{"formula": "AlCuMn", "sg": "P4/nmm", "xc": "r²SCAN", "mean Bader basin volume (Mn) [Å³]": 14.5, "mean Bader basin volume (Cu) [Å³]": 14.7, "mean Bader basin volume (Al) [Å³]": 10.1}
{"formula": "CrMn2Na3S6", "sg": "C2/m", "xc": "r²SCAN", "mean Bader basin volume (Na) [Å³]": 8.9, "mean Bader basin volume (Mn) [Å³]": 10.2, "mean Bader basin volume (Cr) [Å³]": 9.8, "mean Bader basin volume (S) [Å³]": 27.0}
{"formula": "Y2Ag2Sn", "sg": "P4/mbm", "xc": "r²SCAN", "mean Bader basin volume (Y) [Å³]": 16.7, "mean Bader basin volume (Ag) [Å³]": 26.3, "mean Bader basin volume (Sn) [Å³]": 32.8}
{"formula": "Cd2Cr2O7", "sg": "P-1", "xc": "r2SCAN+U", "mean Bader basin volume (Cd) [Å³]": 14.6, "mean Bader basin volume (Cr) [Å³]": 7.4, "mean Bader basin volume (O) [Å³]": 13.9}